Calculated properties

Crystal, Case, Method, Remark, ¹⁷O quadrupolar coupling constant C_Q [MHz]
amorphous InGaZnO4 (cooled at 270 K/ps), "O atom (bonded to 3 In and 1 Ga; 3.48 Å from the defect) at an O vacancy (charge +2; the missing O was bonded to 2 In and 1 Ga; nearest metals In at 2.6 Å, In at 2.6 Å, Zn at 2.8 Å, In at 2.9 Å and Ga at 3.1 Å)", LAK on r2SCAN geometries, such values missed their lab check; a learned potential made the glass, -1.16